DFT results

Q: What does HSEsol give for orthorhombic La$_4$FeSb$_2$S$_{10}$ (Pbcm, orthorhombic)?
A: The Fe spin moment is 3.31 Bohr magnetons.